First-principles data

aqueous reaction SiF3-NHSiH3 + HF + HCl (Si–N cleavage, silicon nitride cluster model), 3 further explicit waters, etchant at 1 mol/L, its parts already together, associative path by r2SCAN-D4/SMD//B3LYP-D4 (remark: this method missed its lab check) => free energy of the pre-reaction complex with respect to the isolated reactants at 25 °C 21.5 kJ/mol, Gibbs free energy of the first transition state (Si-F bond formation) relative to the separated reactants at 25 °C 31.5 kJ/mol, free energy of intermediate 1 (adduct) at 25 °C with respect to the separated reactants 17.5 kJ/mol, G_rel of intermediate 2 (adduct, 25 °C, reference: reactants at infinite separation) -26.3 kJ/mol, G_rel of TS3 (Si–O formation + H transfer, 25 °C, zero at isolated reactants) -18.3 kJ/mol, G(INT3, adduct) − G(separated reactants) at 25 °C -46.7 kJ/mol